Computed values

rev-vdW-DF2 gives chalcopyrite silver gallium telluride ((110) in-plane biaxial strain of +3%) (remark: doubtful: the gap is so narrow that the bands may be crossed or inverted) a calculated minimum vertical band gap of 0.059 eV. When unstrained AgGaTe2 (chalcopyrite, I-42d) is measured, the band gap is 1.31 eV (300 K, direct).
r2SCAN gives WTi2SiC4 in P3m1 a V/N of 12.3 A^3/atom.
SCC-DFTB (tight binding) gives hexagonal diamond Si in P63/mmc (+0.75% biaxial strain in the (0001) plane) a lowest ω_opt(Γ) (< 0 if imaginary) of 126.1 cm^-1.
HSE06 predicts that ordered GaP0.5Sb0.5 in R3m (+2.4% uniaxial deformation along [0001], cell otherwise fixed) has a calculated E_g of 0.00 eV.
PET-MAD-S 1.6 (machine-learned potential) predicts that Ga5Zr3 in Pmmm has a V/N of 18.2 A^3/atom.
HSE06 gives Zr2Ag3 in P4/nmm (-2% biaxial strain in the (100) plane) a near-Fermi-level density of states (DOS, window half-width ≈ 0.2 eV) of 0.455 states/eV per atom, a strain-induced change in total energy of 3.900 meV atom⁻¹ and a mean biaxial stress (tension positive) of -1.674 GPa.
PBEsol predicts that SnCoCuAu in P3m1 (external pressure of 10 GPa) has a near-Fermi-level density of states (DOS, window half-width ≈ 0.2 eV) of 0.609 states/eV per atom, a mean Fermi velocity ⟨v_F⟩ of 3.658 10⁵ m/s, a directionally averaged bare plasma frequency of 4.182 eV, an ab-plane unscreened plasma frequency of 4.435 eV, a Drude plasma energy ħω_p along the c axis of 3.626 eV and a ⟨ρλ⟩ (orientational average) of 11.77 10⁻¹⁶ Ω m².
HSE06 predicts that NaTe in C2/m has a calculated E_g of 1.20 eV.
LDA predicts that W3Ti3Ge2Si in P-62m has a V/N of 14.9 A^3/atom.
HSE06 predicts that InYGe2O7 in C2 has a calculated minimum vertical band gap of 4.759 eV.
LDA gives Pd4Nb in I4/m a V/N of 14.5 A^3/atom.
r2SCAN gives ordered Ga0.75In0.25N in R3m (remark: doubtful) a static dielectric constant κ of 11.2.